First-principles data

Formula; System; Method; Density of states within about 0.2 eV of the Fermi level [states/eV per atom]; Mean Fermi velocity [10⁵ m/s]; Spin polarisation near the Fermi level [%]; Largest spin moment on one atom [μB]
full-Heusler CrCo2Al; ε_biax = +2% in the (001) plane, all other strains zero; rSCAN; 0.681; 1.933; 81.71; 1.731